Crystal, Functional, Remark, "Harmonic-oscillator adsorption free energy at 10 Pa, 200 °C [eV]", "Harmonic-oscillator adsorption free energy at 10 Pa, 300 °C [eV]", "Harmonic-oscillator adsorption free energy at 10 Pa, 400 °C [eV]"
Al(C2H5)2Cp adsorbed on Al-terminated θ-CuAl2(001), r2SCAN+rVV10//rev-vdW-DF2, the same calculation in rev-vdW-DF2 missed its lab check on binding energies, 0.20, 0.53, 0.86
C2H4 on the (321) surface of molybdenum, RPBE//rev-vdW-DF2, the same calculation in rev-vdW-DF2 missed its lab check on binding energies, 0.41, 0.67, 0.93
CH2CCH2 adsorbed on N-terminated ε-TaN(10-11), RPBE//rev-vdW-DF2, the same calculation in rev-vdW-DF2 missed its lab check on binding energies, -0.97, -0.69, -0.41
Al(CH3)ClF adsorbed on Al/Rh-terminated RhAl(110), optB88-vdW//rev-vdW-DF2, "the same calculation in rev-vdW-DF2 missed its lab check on binding energies; some starts fell apart, so it may be short-lived", -0.56, -0.29, -0.02